Relaxed structures from a DFT study of the reaction O-SnBr3* + H2O → O-SnBr2(OH)* + HBr (co-reactant's ligand exchange; following O-H* + SnBr4 → O-SnBr3* + HBr; the grafted Sn is bonded to one O and one OH of the surface) on hydroxylated bixbyite In2O3(111), with 3.4 bridging OH per nm²

They can include metastable forms and reference structures, such as a clean host or a free molecule. Learned potentials proposed many of the starting structures, and made any amorphous part.

A slab (Br2H12In48O79Sn), relaxed in r2SCAN+rVV10 with the first 49 atoms held:
142
Lattice="14.3236 0 0 -7.1618 12.4046 0 0 0 27.5" pbc="T T F"
H 4.276 0.312 6.001
H 11.913 3.546 6
H 5.291 8.563 6
H 0.086 6.326 6.257
H -1.729 9.163 6.256
H 1.632 9.319 6.257
O 4.125 0.157 6.938
O 12.12 3.493 6.937
O 5.232 8.755 6.94
O -0.043 6.332 7.211
O 1.694 9.202 7.21
O -1.659 9.272 7.21
O 3.449 5.996 7.621
O -3.697 6.417 7.621
O 0.241 12.394 7.621
O 8.838 3.029 7.812
O 5.363 3.233 7.812
O 7.277 6.14 7.812
O 10.528 0.131 7.859
O 2.008 3.218 7.858
O 8.942 9.053 7.859
In -1.904 5.331 8.169
In 3.492 8.091 8.17
In -1.595 11.385 8.169
In 3.666 1.933 8.328
In 7.031 1.986 8.265
In 10.812 2.209 8.328
In 9.084 5.096 8.264
In 5.364 5.319 8.264
In 7 8.26 8.328
In -0.003 8.269 8.389
In 1.7 5.216 8.525
In -3.497 8.32 8.525
In 1.79 11.269 8.525
In 0.347 2.245 8.673
In -5.394 10.978 8.673
In 5.04 11.583 8.672
O 1.87 0.644 8.817
O 12.826 1.298 8.816
O 6.782 10.46 8.818
O -0.257 4.351 9.133
O 3.517 10.007 9.134
O -3.268 10.448 9.133
O 5.279 0.783 9.196
O 11.002 4.181 9.196
O 5.197 7.437 9.195
O -1.653 7.294 9.305
O 1.667 7.327 9.305
O -0.021 10.185 9.306
O 7.321 2.234 10.337
O 5.448 4.94 10.33
O 8.726 5.187 10.341
O 10.542 1.832 10.548
O 3.474 2.356 10.522
O 7.453 8.206 10.523
O 1.943 4.89 10.683
O -3.899 8.275 10.692
O 1.959 11.651 10.711
O 0.297 2.03 10.836
O -5.555 11.14 10.838
O 5.257 11.646 10.84
In 12.551 1.351 11.14
In 2.053 0.873 11.17
In 5.38 1.314 11.186
In 10.502 4.036 11.212
In 5.567 7.072 11.211
In 6.89 10.178 11.17
In 0.005 4.148 11.307
In -3.578 10.335 11.313
In 3.58 10.322 11.31
In 7.159 4.121 11.369
In 0.267 10.48 11.44
In 8.763 1.187 11.519
In 3.811 4.232 11.472
In 1.782 6.931 11.456
In 8.907 6.981 11.469
In -2.059 7.388 11.46
O -0.289 6.259 11.769
O 1.866 9.037 11.783
O -1.587 9.537 11.788
O -1.924 3.389 11.935
O 5.19 9.037 11.953
O -3.266 12.391 11.953
O 6.852 0.056 12.074
O 10.838 5.919 12.133
O 3.759 6.432 12.128
O 5.597 3.041 12.389
O 8.889 3.254 12.394
O 7.001 6.019 12.373
O 12.671 0.946 13.264
O 1.633 0.997 13.295
O 7.202 10.471 13.279
O 0.285 3.974 13.469
O 3.308 4.088 13.471
O 9.029 7.475 13.47
O -3.876 10.176 13.46
O 3.589 10.67 13.474
O 9.043 0.745 13.635
O 1.486 7.007 13.799
O -1.854 7.618 13.79
O 0.371 10.274 13.903
In -0.336 6.039 13.959
In 2.101 9.1 13.956
In -1.792 9.674 13.969
In -1.646 3.07 14.098
In 5.38 9.442 14.142
In -3.745 12.34 14.12
In 7.098 0.086 14.19
In -7.148 12.385 14.223
In 10.945 0.195 14.338
In 3.491 6.077 14.337
In 10.657 6.343 14.335
In 1.872 2.94 14.495
In 8.941 2.961 14.48
In 5.182 3.201 14.458
In 7.279 6.294 14.452
In 8.755 9.296 14.47
O -1.996 5.062 14.768
O 3.784 8.164 14.761
O -1.86 11.609 14.778
O 7.007 2.133 14.893
O 8.948 5.041 14.885
O 5.459 5.255 14.884
O 3.661 1.844 15.027
O 10.897 2.297 14.979
O 6.921 8.293 15.027
O -5.447 11.398 15.338
O -0.008 1.959 15.352
O 5.581 11.391 15.379
O 2.164 4.809 15.682
O -4.073 8.135 15.672
H -0.332 1.886 16.272
H -5.558 11.514 16.299
O 3.198 11.983 16.345
H 2.234 4.824 16.64
H -4.137 8.05 16.628
H 11.708 1.807 16.758
H 9.735 0.108 16.851
O 12.389 1.414 17.339
Sn 5.119 11.84 17.276
Br 7.489 11.661 18.25
Br 4.097 10.335 18.957

A slab (Br2H12In48O79Sn), relaxed in r2SCAN+rVV10 with the first 49 atoms held:
142
Lattice="14.3236 0 0 -7.1618 12.4046 0 0 0 27.5" pbc="T T F"
H 4.276 0.312 6.001
H 11.913 3.546 6
H 5.291 8.563 6
H 0.086 6.326 6.257
H -1.729 9.163 6.256
H 1.632 9.319 6.257
O 4.125 0.157 6.938
O 12.12 3.493 6.937
O 5.232 8.755 6.94
O -0.043 6.332 7.211
O 1.694 9.202 7.21
O -1.659 9.272 7.21
O 3.449 5.996 7.621
O -3.697 6.417 7.621
O 0.241 12.394 7.621
O 8.838 3.029 7.812
O 5.363 3.233 7.812
O 7.277 6.14 7.812
O 10.528 0.131 7.859
O 2.008 3.218 7.858
O 8.942 9.053 7.859
In -1.904 5.331 8.169
In 3.492 8.091 8.17
In -1.595 11.385 8.169
In 3.666 1.933 8.328
In 7.031 1.986 8.265
In 10.812 2.209 8.328
In 9.084 5.096 8.264
In 5.364 5.319 8.264
In 7 8.26 8.328
In -0.003 8.269 8.389
In 1.7 5.216 8.525
In -3.497 8.32 8.525
In 1.79 11.269 8.525
In 0.347 2.245 8.673
In -5.394 10.978 8.673
In 5.04 11.583 8.672
O 1.87 0.644 8.817
O 12.826 1.298 8.816
O 6.782 10.46 8.818
O -0.257 4.351 9.133
O 3.517 10.007 9.134
O -3.268 10.448 9.133
O 5.279 0.783 9.196
O 11.002 4.181 9.196
O 5.197 7.437 9.195
O -1.653 7.294 9.305
O 1.667 7.327 9.305
O -0.021 10.185 9.306
O 7.324 2.227 10.337
O 5.449 4.939 10.327
O 8.726 5.188 10.34
O 3.475 2.354 10.52
O 7.452 8.205 10.522
O 10.543 1.83 10.552
O 1.941 4.889 10.684
O -3.9 8.275 10.692
O 1.957 11.651 10.711
O 0.3 2.03 10.837
O -5.553 11.14 10.836
O 5.258 11.648 10.843
In 12.553 1.353 11.146
In 2.056 0.872 11.165
In 5.386 1.31 11.187
In 10.5 4.034 11.212
In 5.568 7.071 11.209
In 6.892 10.179 11.162
In 0.004 4.148 11.307
In -3.579 10.334 11.316
In 3.576 10.333 11.316
In 7.159 4.118 11.364
In 0.266 10.48 11.442
In 8.765 1.183 11.53
In 3.812 4.23 11.464
In 1.782 6.932 11.455
In 8.907 6.979 11.469
In -2.061 7.387 11.461
O -0.29 6.259 11.771
O 1.868 9.038 11.785
O -1.589 9.537 11.789
O -1.923 3.392 11.93
O 5.186 9.041 11.942
O -3.264 12.39 11.952
O 6.854 0.054 12.084
O 10.838 5.916 12.135
O 3.76 6.43 12.122
O 5.594 3.042 12.384
O 8.883 3.252 12.389
O 7 6.016 12.37
O 1.64 0.992 13.294
O 12.692 0.954 13.272
O 7.216 10.463 13.269
O 0.277 3.968 13.476
O 3.307 4.087 13.463
O 9.031 7.478 13.468
O -3.879 10.182 13.468
O 3.585 10.678 13.492
O 9.05 0.726 13.645
O 1.486 7.001 13.797
O -1.86 7.621 13.79
O 0.369 10.265 13.906
In -0.338 6.043 13.96
In 2.101 9.096 13.958
In -1.791 9.676 13.971
In -1.658 3.082 14.1
In 5.381 9.43 14.114
In -3.736 12.34 14.119
In 7.111 0.079 14.204
In -7.14 12.376 14.209
In 3.491 6.072 14.331
In 10.654 6.346 14.338
In 10.964 0.211 14.37
In 7.276 6.29 14.448
In 1.876 2.938 14.48
In 8.935 2.965 14.473
In 5.184 3.198 14.453
In 8.75 9.293 14.477
O 3.789 8.154 14.743
O -1.994 5.075 14.779
O -1.855 11.61 14.783
O 7.005 2.135 14.885
O 10.886 2.318 14.915
O 8.944 5.046 14.885
O 5.456 5.251 14.884
O 3.661 1.845 15.027
O 6.911 8.284 15.014
O 5.586 11.379 15.34
O 0.011 1.947 15.372
O -5.453 11.41 15.353
O 2.166 4.802 15.681
O -4.083 8.137 15.681
H -0.175 1.914 16.323
H -5.543 11.439 16.319
O 3.287 12.19 16.461
H 2.26 4.813 16.638
H -4.176 8.045 16.634
H 10.251 0.637 16.871
Sn 5.079 11.419 17.267
O 4.009 9.936 17.952
Br 7.327 10.434 18.107
H 4.595 9.262 18.315
Br 12.631 1.259 18.352

A slab (Br2H12In48O79Sn), relaxed in r2SCAN+rVV10 with the first 49 atoms held:
142
Lattice="14.3236 0 0 -7.1618 12.4046 0 0 0 27.5" pbc="T T F"
H 4.276 0.312 6.001
H 11.913 3.546 6
H 5.291 8.563 6
H 0.086 6.326 6.257
H -1.729 9.163 6.256
H 1.632 9.319 6.257
O 4.125 0.157 6.938
O 12.12 3.493 6.937
O 5.232 8.755 6.94
O -0.043 6.332 7.211
O 1.694 9.202 7.21
O -1.659 9.272 7.21
O 3.449 5.996 7.621
O -3.697 6.417 7.621
O 0.241 12.394 7.621
O 8.838 3.029 7.812
O 5.363 3.233 7.812
O 7.277 6.14 7.812
O 10.528 0.131 7.859
O 2.008 3.218 7.858
O 8.942 9.053 7.859
In -1.904 5.331 8.169
In 3.492 8.091 8.17
In -1.595 11.385 8.169
In 3.666 1.933 8.328
In 7.031 1.986 8.265
In 10.812 2.209 8.328
In 9.084 5.096 8.264
In 5.364 5.319 8.264
In 7 8.26 8.328
In -0.003 8.269 8.389
In 1.7 5.216 8.525
In -3.497 8.32 8.525
In 1.79 11.269 8.525
In 0.347 2.245 8.673
In -5.394 10.978 8.673
In 5.04 11.583 8.672
O 1.87 0.644 8.817
O 12.826 1.298 8.816
O 6.782 10.46 8.818
O -0.257 4.351 9.133
O 3.517 10.007 9.134
O -3.268 10.448 9.133
O 5.279 0.783 9.196
O 11.002 4.181 9.196
O 5.197 7.437 9.195
O -1.653 7.294 9.305
O 1.667 7.327 9.305
O -0.021 10.185 9.306
O 7.326 2.226 10.339
O 5.451 4.939 10.328
O 8.725 5.187 10.342
O 3.478 2.355 10.519
O 7.452 8.2 10.518
O 10.542 1.831 10.552
O 1.942 4.888 10.683
O -3.9 8.278 10.695
O 1.954 11.653 10.711
O 0.302 2.028 10.838
O -5.551 11.141 10.834
O 5.256 11.648 10.841
In 12.552 1.354 11.145
In 6.888 10.175 11.148
In 2.061 0.871 11.164
In 5.388 1.31 11.188
In 10.5 4.033 11.213
In 5.566 7.067 11.208
In 0.005 4.147 11.306
In -3.578 10.34 11.317
In 3.573 10.335 11.315
In 7.161 4.117 11.367
In 0.264 10.482 11.442
In 8.769 1.182 11.539
In 3.812 4.229 11.466
In 1.782 6.931 11.454
In 8.906 6.98 11.472
In -2.061 7.389 11.461
O -0.291 6.26 11.769
O 1.862 9.038 11.781
O -1.592 9.541 11.791
O -1.923 3.396 11.929
O 5.18 9.037 11.936
O -3.259 12.392 11.958
O 6.858 0.057 12.089
O 10.833 5.918 12.135
O 3.759 6.428 12.123
O 5.595 3.043 12.385
O 8.885 3.249 12.394
O 7 6.019 12.375
O 7.216 10.444 13.243
O 1.651 0.986 13.293
O 12.691 0.957 13.264
O 0.281 3.97 13.473
O 3.31 4.085 13.465
O 9.025 7.482 13.473
O -3.879 10.195 13.476
O 3.574 10.678 13.487
O 9.054 0.721 13.663
O 1.486 7.001 13.797
O -1.859 7.622 13.787
In 2.099 9.095 13.95
O 0.366 10.264 13.91
In -0.338 6.042 13.957
In -1.793 9.676 13.974
In -1.654 3.078 14.099
In 5.381 9.428 14.104
In -3.741 12.337 14.138
In 7.108 0.08 14.208
In -7.134 12.364 14.177
In 3.491 6.072 14.332
In 10.654 6.343 14.336
In 10.972 0.204 14.393
In 1.876 2.938 14.483
In 8.939 2.963 14.48
In 5.185 3.2 14.454
In 7.276 6.299 14.454
In 8.75 9.303 14.468
O 3.79 8.156 14.739
O -1.993 5.072 14.775
O -1.856 11.608 14.792
O 7.005 2.137 14.887
O 10.891 2.315 14.922
O 8.943 5.047 14.886
O 5.458 5.255 14.885
O 3.661 1.845 15.03
O 6.915 8.299 15.047
O 5.578 11.383 15.281
O 0.016 1.947 15.357
O -5.505 11.379 15.373
O 2.167 4.805 15.683
O -4.076 8.131 15.673
H -0.157 1.917 16.311
H -5.784 11.374 16.313
O 3.402 12.178 16.524
H 2.269 4.811 16.639
H -4.092 8.059 16.632
H 10.337 0.601 16.968
Sn 5.277 11.461 17.251
O 7.19 10.93 17.62
H 7.214 9.975 17.76
Br 4.203 9.505 18.32
Br 12.787 1.288 18.361

A slab (Br2H12In48O79Sn), relaxed in r2SCAN+rVV10 with the first 49 atoms held:
142
Lattice="14.3236 0 0 -7.1618 12.4046 0 0 0 27.5" pbc="T T F"
H 4.276 0.312 6.001
H 11.913 3.546 6
H 5.291 8.563 6
H 0.086 6.326 6.257
H -1.729 9.163 6.256
H 1.632 9.319 6.257
O 4.125 0.157 6.938
O 12.12 3.493 6.937
O 5.232 8.755 6.94
O -0.043 6.332 7.211
O 1.694 9.202 7.21
O -1.659 9.272 7.21
O 3.449 5.996 7.622
O -3.696 6.416 7.621
O 0.241 12.394 7.621
O 8.838 3.029 7.812
O 5.363 3.233 7.812
O 7.277 6.14 7.812
O 10.528 0.13 7.859
O 2.008 3.218 7.858
O 8.942 9.052 7.859
In -1.904 5.331 8.169
In 3.492 8.091 8.17
In -1.595 11.385 8.169
In 3.666 1.933 8.328
In 7.031 1.986 8.265
In 10.812 2.209 8.328
In 9.084 5.096 8.264
In 5.364 5.319 8.264
In 7 8.26 8.328
In -0.003 8.269 8.389
In 1.7 5.216 8.525
In -3.497 8.32 8.525
In 1.79 11.269 8.525
In 0.347 2.245 8.673
In -5.394 10.978 8.673
In 5.04 11.583 8.672
O 1.87 0.644 8.817
O 12.826 1.298 8.816
O 6.782 10.46 8.818
O -0.257 4.351 9.133
O 3.517 10.007 9.134
O -3.268 10.448 9.133
O 5.279 0.783 9.196
O 11.002 4.181 9.196
O 5.198 7.437 9.195
O -1.653 7.294 9.305
O 1.667 7.327 9.305
O -0.021 10.185 9.306
O 7.325 2.228 10.338
O 5.45 4.94 10.328
O 8.725 5.187 10.34
O 10.542 1.831 10.55
O 3.478 2.355 10.519
O 7.45 8.206 10.522
O 1.941 4.888 10.684
O -3.9 8.277 10.693
O 1.957 11.651 10.712
O 0.302 2.031 10.835
O -5.554 11.139 10.836
O 5.258 11.648 10.841
In 12.552 1.356 11.139
In 2.059 0.871 11.16
In 5.387 1.312 11.186
In 10.5 4.034 11.213
In 5.566 7.075 11.212
In 6.889 10.178 11.168
In 0.003 4.147 11.307
In -3.581 10.336 11.316
In 3.578 10.33 11.316
In 7.16 4.119 11.366
In 0.264 10.481 11.441
In 8.767 1.184 11.532
In 3.812 4.231 11.466
In 1.781 6.93 11.454
In 8.905 6.98 11.468
In -2.062 7.388 11.46
O -0.291 6.26 11.769
O 1.863 9.038 11.779
O -1.593 9.54 11.792
O -1.924 3.397 11.929
O 5.186 9.042 11.957
O -3.257 12.387 11.95
O 6.856 0.057 12.083
O 10.837 5.917 12.132
O 3.758 6.43 12.124
O 5.596 3.041 12.387
O 8.885 3.25 12.394
O 7 6.017 12.371
O 1.653 0.988 13.281
O 12.687 0.963 13.255
O 7.215 10.463 13.272
O 0.276 3.968 13.476
O 3.309 4.085 13.464
O 9.033 7.477 13.467
O -3.887 10.191 13.478
O 3.576 10.679 13.487
O 9.049 0.727 13.656
O 1.482 7.002 13.794
O -1.86 7.623 13.789
In 2.096 9.096 13.946
O 0.365 10.267 13.908
In -0.341 6.042 13.957
In -1.795 9.677 13.973
In -1.655 3.079 14.103
In 5.375 9.448 14.147
In -3.743 12.342 14.122
In 7.102 0.083 14.2
In -7.141 12.386 14.195
In 3.491 6.075 14.332
In 10.653 6.344 14.335
In 10.969 0.207 14.364
In 7.277 6.292 14.448
In 1.875 2.937 14.479
In 8.943 2.959 14.48
In 5.184 3.2 14.455
In 8.749 9.295 14.472
O 3.78 8.16 14.745
O -1.997 5.073 14.776
O -1.86 11.61 14.785
O 7.005 2.134 14.891
O 10.896 2.303 14.933
O 8.945 5.042 14.884
O 5.457 5.254 14.885
O 3.66 1.844 15.033
O 6.92 8.29 15.016
O 0.024 1.955 15.346
O 5.57 11.422 15.326
O -5.481 11.408 15.378
O 2.172 4.81 15.677
O -4.08 8.133 15.678
H -0.055 1.678 16.277
H -5.654 11.597 16.313
O 3.317 12.065 16.462
H 2.261 4.824 16.634
H -4.155 8.034 16.632
H 10.018 0.306 17.013
Sn 5.173 11.617 17.297
O 14.154 0.091 17.445
Br 5.226 9.26 18
H -0.066 0.407 18.351
Br 11.561 0.465 19.373

A slab (Br2H12In48O79Sn), relaxed in r2SCAN+rVV10 with the first 49 atoms held:
142
Lattice="14.3236 0 0 -7.1618 12.4046 0 0 0 27.5" pbc="T T F"
H 4.276 0.312 6.001
H 11.913 3.546 6
H 5.291 8.563 6
H 0.086 6.326 6.257
H -1.729 9.163 6.256
H 1.632 9.319 6.257
O 4.125 0.157 6.938
O 12.12 3.493 6.937
O 5.232 8.755 6.94
O -0.043 6.332 7.211
O 1.694 9.202 7.21
O -1.659 9.272 7.21
O 3.449 5.996 7.622
O -3.696 6.416 7.621
O 0.241 12.394 7.621
O 8.838 3.029 7.812
O 5.363 3.233 7.812
O 7.277 6.14 7.812
O 10.528 0.13 7.859
O 2.008 3.218 7.858
O 8.942 9.052 7.859
In -1.904 5.331 8.169
In 3.492 8.091 8.17
In -1.595 11.385 8.169
In 3.666 1.933 8.328
In 7.031 1.986 8.265
In 10.812 2.209 8.328
In 9.084 5.096 8.264
In 5.364 5.319 8.264
In 7 8.26 8.328
In -0.003 8.269 8.389
In 1.7 5.216 8.525
In -3.497 8.32 8.525
In 1.79 11.269 8.525
In 0.347 2.245 8.673
In -5.394 10.978 8.673
In 5.04 11.583 8.672
O 1.87 0.644 8.817
O 12.826 1.298 8.816
O 6.782 10.46 8.818
O -0.257 4.351 9.133
O 3.517 10.007 9.134
O -3.268 10.448 9.133
O 5.279 0.783 9.196
O 11.002 4.181 9.196
O 5.198 7.437 9.195
O -1.653 7.294 9.305
O 1.667 7.327 9.305
O -0.021 10.185 9.306
O 7.323 2.227 10.338
O 5.447 4.94 10.327
O 8.725 5.187 10.339
O 3.475 2.355 10.519
O 7.451 8.204 10.522
O 10.541 1.831 10.552
O 1.941 4.889 10.683
O -3.899 8.275 10.692
O 1.958 11.652 10.714
O 0.299 2.029 10.836
O -5.552 11.142 10.834
O 5.257 11.647 10.841
In 12.551 1.353 11.142
In 2.057 0.873 11.164
In 5.386 1.312 11.187
In 10.5 4.033 11.213
In 5.566 7.071 11.21
In 6.892 10.178 11.16
In 0.005 4.147 11.308
In -3.578 10.335 11.314
In 3.577 10.334 11.319
In 7.157 4.119 11.363
In 0.266 10.481 11.442
In 8.764 1.184 11.533
In 3.81 4.229 11.468
In 1.783 6.932 11.454
In 8.906 6.979 11.468
In -2.061 7.388 11.461
O -0.289 6.259 11.771
O 1.869 9.039 11.786
O -1.587 9.539 11.788
O -1.921 3.391 11.929
O 5.183 9.042 11.948
O -3.263 12.392 11.953
O 6.855 0.056 12.085
O 10.839 5.915 12.134
O 3.759 6.429 12.124
O 5.59 3.044 12.384
O 8.879 3.252 12.387
O 6.999 6.018 12.371
O 12.682 0.943 13.263
O 1.642 0.999 13.291
O 7.225 10.459 13.259
O 0.28 3.968 13.479
O 3.301 4.083 13.467
O 9.034 7.477 13.466
O -3.874 10.182 13.464
O 3.583 10.682 13.505
O 9.048 0.725 13.654
O 1.486 7.001 13.798
O -1.859 7.623 13.785
O 0.37 10.266 13.911
In -0.339 6.045 13.96
In 2.099 9.093 13.955
In -1.791 9.677 13.97
In -1.651 3.085 14.099
In 5.385 9.425 14.123
In -3.737 12.341 14.12
In 7.106 0.084 14.207
In -7.137 12.375 14.192
In 3.49 6.07 14.333
In 10.655 6.346 14.337
In 10.966 0.218 14.365
In 7.274 6.292 14.45
In 1.868 2.935 14.492
In 8.925 2.972 14.473
In 5.176 3.199 14.453
In 8.756 9.294 14.47
O 3.787 8.153 14.744
O -1.991 5.079 14.779
O -1.856 11.611 14.784
O 6.998 2.139 14.88
O 10.882 2.344 14.897
O 8.941 5.05 14.887
O 5.453 5.252 14.882
O 3.654 1.844 15.035
O 6.92 8.286 15.019
O 5.62 11.335 15.334
O -5.449 11.408 15.343
O -0.026 1.932 15.366
O 2.163 4.801 15.686
O -4.075 8.141 15.676
H -0.303 1.816 16.294
H -5.539 11.446 16.31
O 10.636 0.056 16.525
H 2.259 4.812 16.642
H -4.173 8.047 16.629
H 10.643 0.994 16.77
Sn 5.217 11.55 17.265
O 12.924 0.991 17.792
Br 7.461 10.645 18.211
Br 3.821 9.774 18.28
H 13.583 0.935 18.495
